DFT results

Ag6MnCl12 (R-3) | DFT-r2SCAN | Curie temperature 214 K | mean field temperature 274 K | Curie Weiss temperature 274 K
Cs2Pa3UO12 (R-3m) | DFT-r2SCAN | Curie temperature 25 K | spin wave stiffness 444 meV Å² | exchange stiffness 0.38 pJ/m
Ba3Eu2Si2N6 (C2/c, monoclinic) | r²SCAN+U | Curie temperature 21 K | mean field temperature 47 K | Curie Weiss temperature 47 K | magnon bandwidth 6.8 meV | spin wave stiffness 5.4 meV Å² | exchange stiffness 0.13 pJ/m
V2MoRh (P4/mmm, tetragonal) | DFT-r2SCAN | Curie temperature 70 K | mean field temperature 89 K | Curie Weiss temperature 89 K
BaLa2In2 (P4/mbm, tetragonal) | DFT-r2SCAN | Curie temperature 19 K | mean field temperature 22 K | Curie Weiss temperature 22 K | magnon bandwidth 102 meV
CuCrSbO6 (P42nm) | DFT-r2SCAN | Curie temperature 156 K
Sc2CoNi3 (R-3m) | DFT-r2SCAN | Curie temperature 206 K | mean field temperature 239 K | Curie Weiss temperature 239 K | magnon bandwidth 136 meV | spin wave stiffness 665 meV Å² | exchange stiffness 4.2 pJ/m
Cr3Rh4 (C2/m) | DFT-r2SCAN | Curie temperature 712 K | spin wave stiffness 1590 meV Å² | exchange stiffness 13 pJ/m
Ti2V2O7 (P1, triclinic) | r²SCAN+U | Curie temperature 18 K
NbV3Mn4 (Pmmm) | DFT-r2SCAN (remark: may be wrong, to judge by measurements) | Curie temperature 2500 K | mean field temperature 3440 K | Curie Weiss temperature -5590 K | magnon bandwidth 907 meV | spin wave stiffness 8180 meV Å² | exchange stiffness 52 pJ/m
RhPt4Cu7 (P-3m1, trigonal) | DFT-r2SCAN | Curie temperature 154 K | mean field temperature 217 K | Curie Weiss temperature 217 K
NaCu2MnBr6 (C2/c) | DFT-r2SCAN | Curie temperature 158 K | mean field temperature 185 K | Curie Weiss temperature 185 K | magnon bandwidth 32 meV
Eu5Zr3S12 (P-62m, hexagonal) | r²SCAN+U | Curie temperature 38 K | mean field temperature 55 K | Curie Weiss temperature 54 K | magnon bandwidth 8.0 meV
CuMg7O8 (P4/mmm, tetragonal) | DFT-r2SCAN | Curie temperature 81 K | mean field temperature 358 K | magnon bandwidth 571 meV
Sc7Sn3 (Immm, orthorhombic) | DFT-r2SCAN | Curie temperature 428 K | mean field temperature 711 K | Curie Weiss temperature 689 K | magnon bandwidth 767 meV
Sr4SnRuO8 (P4/mmm) | DFT-r2SCAN | Curie temperature 77 K